{"formula": "OsSeS", "sg": "P2₁3, #198", "xc": "the study of doping limits (r2SCAN, against HSE06's band edges)", "lowest Fermi level attainable by p-type doping, referenced to the VBM [eV]": -0.35, "n-type doping limit below the conduction band minimum [eV]": -1.51}
{"formula": "InAl₂Sb₃", "sg": "Cmc2₁, #36", "xc": "the study of doping limits (r2SCAN+rVV10, against HSE06's band edges)", "lowest Fermi level attainable by p-type doping, referenced to the VBM [eV]": -0.69, "n-type doping limit below the conduction band minimum [eV]": -0.09}
{"formula": "Li₃NbS₄", "sg": "I-43m, #217", "xc": "the study of doping limits (r2SCAN+rVV10, against HSE06's band edges)", "lowest Fermi level attainable by p-type doping, referenced to the VBM [eV]": 0.61, "n-type doping limit below the conduction band minimum [eV]": 0.29, "lower of the n-type and p-type doping limits [eV]": 0.29}
{"formula": "TaNBrCl", "sg": "C2/m, #12", "xc": "the study of doping limits (r2SCAN+rVV10, against HSE06's band edges)", "lowest Fermi level attainable by p-type doping, referenced to the VBM [eV]": 1.45, "n-type doping limit below the conduction band minimum [eV]": -0.21}
{"formula": "In₃AlAs₄", "sg": "P-43m, #215", "xc": "the study of doping limits (r2SCAN+rVV10, against HSE06's band edges)", "lowest Fermi level attainable by p-type doping, referenced to the VBM [eV]": -0.38, "n-type doping limit below the conduction band minimum [eV]": -0.76}
{"formula": "chalcopyrite copper aluminium disulphide", "xc": "the study of doping limits (r2SCAN, against HSE06's band edges)", "lowest Fermi level attainable by p-type doping, referenced to the VBM [eV]": -0.28, "n-type doping limit below the conduction band minimum [eV]": 1.48}
{"formula": "LaCu2AlS4", "sg": "P3121", "xc": "the study of doping limits (r2SCAN+rVV10, against HSE06's band edges)", "lowest Fermi level attainable by p-type doping, referenced to the VBM [eV]": -0.07, "n-type doping limit below the conduction band minimum [eV]": 0.75}
{"formula": "KGaSe₂", "sg": "I4/mcm, #140", "xc": "the study of doping limits (r2SCAN+rVV10, against HSE06's band edges)", "lowest Fermi level attainable by p-type doping, referenced to the VBM [eV]": -0.54, "n-type doping limit below the conduction band minimum [eV]": 0.79, "larger of the doping-limit offsets EC − E_lim(n) and E_lim(p) − EV [eV]": 0.79}
{"formula": "Sn2SeS", "sg": "Cm", "xc": "the study of doping limits (r2SCAN+rVV10, against HSE06's band edges)", "lowest Fermi level attainable by p-type doping, referenced to the VBM [eV]": -0.20, "n-type doping limit below the conduction band minimum [eV]": 0.11}
{"formula": "Be3ScN3", "sg": "P63/mmc", "xc": "the study of doping limits (r2SCAN, against HSE06's band edges)", "lowest Fermi level attainable by p-type doping, referenced to the VBM [eV]": 0.94, "n-type doping limit below the conduction band minimum [eV]": -0.26, "larger of the doping-limit offsets EC − E_lim(n) and E_lim(p) − EV [eV]": 0.94}
{"formula": "Mg₂W₃O₈", "sg": "P6₃mc, #186", "xc": "the study of doping limits (r2SCAN, against HSE06's band edges)", "lowest Fermi level attainable by p-type doping, referenced to the VBM [eV]": 0.18, "n-type doping limit below the conduction band minimum [eV]": 0.12, "lower of the n-type and p-type doping limits [eV]": 0.12}
{"formula": "BaSrTiO₄", "sg": "Pnma, #62", "xc": "the study of doping limits (r2SCAN, against HSE06's band edges)", "lowest Fermi level attainable by p-type doping, referenced to the VBM [eV]": 0.90}
{"formula": "In₂SeS", "sg": "P6₃mc, #186", "xc": "the study of doping limits (r2SCAN+rVV10, against HSE06's band edges)", "lowest Fermi level attainable by p-type doping, referenced to the VBM [eV]": -0.07, "n-type doping limit below the conduction band minimum [eV]": -0.79}
{"formula": "beta-tin(II) selenide", "xc": "the study of doping limits (r2SCAN+rVV10, against HSE06's band edges)", "lowest Fermi level attainable by p-type doping, referenced to the VBM [eV]": -0.54}
{"formula": "Li4Sr4Sb3As", "sg": "Pm", "xc": "the study of doping limits (r2SCAN, against HSE06's band edges)", "lowest Fermi level attainable by p-type doping, referenced to the VBM [eV]": -0.81, "n-type doping limit below the conduction band minimum [eV]": -0.21}
{"formula": "LiBeNbO₃", "sg": "P3m1, #156", "xc": "the study of doping limits (r2SCAN, against HSE06's band edges)", "lowest Fermi level attainable by p-type doping, referenced to the VBM [eV]": -0.62, "n-type doping limit below the conduction band minimum [eV]": 1.23}
{"formula": "Sr₂MgZnSb₂F₂", "sg": "P-4m2, #115", "xc": "the study of doping limits (r2SCAN, against HSE06's band edges)", "lowest Fermi level attainable by p-type doping, referenced to the VBM [eV]": -0.36, "n-type doping limit below the conduction band minimum [eV]": 0.51}
{"formula": "Li2Mg2SiTeS4", "sg": "Imm2", "xc": "the study of doping limits (r2SCAN, against HSE06's band edges)", "lowest Fermi level attainable by p-type doping, referenced to the VBM [eV]": 1.26, "n-type doping limit below the conduction band minimum [eV]": 0.21, "lower of the n-type and p-type doping limits [eV]": 0.21}
{"formula": "Cs₂NdYTe₄", "sg": "P2/m, #10", "xc": "the study of doping limits (r2SCAN, against HSE06's band edges)", "lowest Fermi level attainable by p-type doping, referenced to the VBM [eV]": -0.46, "n-type doping limit below the conduction band minimum [eV]": -0.96}
{"formula": "BaCu₂O₄", "sg": "I4₁/a, #88", "xc": "the study of doping limits (r2SCAN, against HSE06's band edges)", "lowest Fermi level attainable by p-type doping, referenced to the VBM [eV]": 0.47, "n-type doping limit below the conduction band minimum [eV]": -0.80}
{"formula": "disodium trititanate (Na₂Ti₃O₇)", "sg": "P2₁/m, #11", "xc": "the study of doping limits (r2SCAN, against HSE06's band edges)", "lowest Fermi level attainable by p-type doping, referenced to the VBM [eV]": 1.99, "n-type doping limit below the conduction band minimum [eV]": 0.44}
{"formula": "Zn2SiO4", "sg": "I-42d", "xc": "the study of doping limits (r2SCAN, against HSE06's band edges)", "lowest Fermi level attainable by p-type doping, referenced to the VBM [eV]": 1.05, "n-type doping limit below the conduction band minimum [eV]": -0.51}
{"formula": "Li3CuGa2Al2Ge8N16", "sg": "P1", "xc": "the study of doping limits (r2SCAN, against HSE06's band edges)", "lowest Fermi level attainable by p-type doping, referenced to the VBM [eV]": 0.94, "n-type doping limit below the conduction band minimum [eV]": 0.86, "lower of the n-type and p-type doping limits [eV]": 0.86}
{"formula": "aluminium tetraoxycarbide (Al₄CO₄)", "sg": "Cmc2₁, #36", "xc": "the study of doping limits (r2SCAN, against HSE06's band edges)", "lowest Fermi level attainable by p-type doping, referenced to the VBM [eV]": 1.38, "n-type doping limit below the conduction band minimum [eV]": -0.44}